Calculated properties

1. hexagonal Ru in P63/mmc, no. 194, step edge parallel to [-12-10] (vicinal tilt toward (0001)) between (10-11) terraces, vicinal surface: (20-23), unreconstructed, step height: one layer, terrace width: 10.8 Å, terrace termination: short d_12, edge termination: 2nd lowest PBEsol energy, min. CN: 7 (Ru): DFT (PBEsol) lowering of the step energy by relaxation (per period) 71 meV, number of missing neighbours per period (within 3.15 Å, beyond the terraces') 1.38, step period 2.69 Å, step height 2.04 Å
2. Ga2O3 in the amorphous state, O atom (neighbours Ga at 1.84 Å (which has 4 O), Ga at 1.90 Å (5 O), Ga at 1.91 Å (3 O); 3.06 Å from the defect) at an O vacancy (charge 0; the missing O was bonded to 3 Ga; nearest metals Ga at 1.5 Å, Ga at 1.7 Å, Ga at 2.2 Å, Ga at 3.3 Å and Ga at 3.5 Å), broadening width 1 eV, energies corrected to reproduce the experimental peak in ZnO: LAK with a full core hole on r2SCAN geometries (remark: not checked against measurements; a learned potential made the glass) peak cross-section of the O K-edge absorption (1st of 4 peaks) 0.92 Mb, peak cross-section of the O K-edge absorption (2nd of 4 peaks) 0.97 Mb, peak cross-section of the O K-edge absorption (3rd of 4 peaks) 0.48 Mb, peak cross-section of the O K-edge absorption (4th of 4 peaks) 0.32 Mb
3. a-InGaZnO (In:Ga:Zn = 3:2:1), Ga atom (bonded to 5 O; 2.50 Å from the defect) at an O vacancy holding two H (charge +2; as one H on metal and a hydroxyl; the missing O was bonded to 2 In and 1 Zn; nearest metals In at 1.9 Å, Zn at 2.3 Å, In at 2.6 Å, Ga at 2.9 Å and Ga at 3.3 Å): HSE06 on r2SCAN geometries (remark: such values missed their lab check; a learned potential made the glass) quadrupole coupling C_Q of ⁷¹Ga 18.2 MHz
4. Cp adsorbed on Rh(111) precovered with 7.9 CO per nm², cell cross-section 1.01 nm^2: rev-vdW-DF2 net Bader charge on the adsorbate 0.18 e, work function change on adsorption -0.74 eV, highest harmonic wavenumber of the adsorbate 3149 cm-1
5. hexagonal La2O3 in P-3m1, interstitial O, charge 0, on the O site with 6 La at 2.73 Å, atom: O with 1 O at 1.46 Å and 4 La at 2.45 to 3.14 Å, part of the defect: DFT (r2SCAN) Bader charge of O (ground state) -0.76 e
6. orthorhombic TiSi2 in Fddd, no. 70, off-center substitutional Ar at the Ti site, a < b < c: LAK + defect scattering theory (remark: not checked against measurements; a host atom left its site as it relaxed) residual resistivity in the dilute limit (averaged over directions) 39.4 μΩ cm per at.%
7. fluorine-modified α-Al2O3(0001) (5.1 O/nm² of the bare surface replaced, each by 2 F), reaction O(surface) + 2 HF(g) → 2 F(surface) + H2O(g), 1.37 nm^2 surface supercell: r2SCAN+rVV10 (remark: not checked against measurements) mean reaction energy (from zero up to this coverage) -2.65 eV, mean reaction energy (from 2.9 per nm² up to this coverage) -2.24 eV
8. a-InZnO (In:Zn = 2:1), H atom (neighbours Zn at 1.72 Å (which has 4 O); nearest O at 2.31 and 2.35 Å) with the most spin in its sphere at interstitial H (charge 0; as H on metal; nearest metals Zn at 1.7 Å, Zn at 2.4 Å, In at 2.8 Å, In at 3.1 Å and Zn at 3.2 Å): DFT (r2SCAN) (remark: a learned potential made the glass; the structure isn't a minimum in HSE06; this form is never the stable one in HSE06) isotropic ¹H hyperfine coupling 957 MHz, principal ¹H hyperfine value (smallest in size) 956 MHz, principal ¹H hyperfine value (middle in size) 957 MHz, principal ¹H hyperfine value (largest in size) 958 MHz